Simulation summary

| compound | symmetry | case | functional | theoretical E_gap [eV] | experimental value |
|---|---|---|---|---|---|
| cubic WO₃ | - | -3% uniaxial strain along [001] | GW (G0W0@PBE) | 0.9 | WO3 (P21/c): band gap = 2.6 eV (n-type) |
| Co₈Nb₃Ti | No. 115 | -1.5% biaxial strain in the (001) plane, other dimensions held | PBE | 0.0 | - |
| GeScGaTe₄ | No. 119 | - | PBE | 0.0 | - |
| Be | No. 194 | -0.8% biaxial strain in the (0001) plane | optB86b-vdW | 0.0 | unstrained Be (P63/mmc): band gap = 0 eV (a metal, no gap) |
| MgGe₂SnS₅ | No. 156 | - | SCAN | 0.2 | - |
| ReO3-type AlF₃ | - | -2% biaxial strain in the (001) plane | LDA | 7.8 | unstrained AlF3 (R-3c): band gap = 11.0 eV (approximate value) |
| HfSiO₄ | No. 65 | - | GW (G0W0@PBE) | 3.9 | HfSiO4 (amorphous): band gap = 6.0 eV |
| elpasolite InAgCs₂Cl₆ | - | at 1.5 GPa | PBE | 1.0 | - |
| Ag₅As | No. 155 | +1.6% biaxial strain in the (0001) plane, other dimensions held | PBEsol | 0.0 | - |
| wurtzite AlSb | - | - | B3LYP | 2.1 | AlSb (phase not stated): band gap = 1.6 eV (indirect, conduction minimum near X) |
| PdNiSi2 | Pmm2 | -2.25% uniaxial strain along [001] | PBEsol | 0.0 | - |
| monoclinic HfO₂ | - | -0.75% biaxial strain in the (001) plane | HSE06@PBE | 5.9 | unstrained HfO2 (monoclinic, P21/c): band gap = 6.0 eV (approximate) |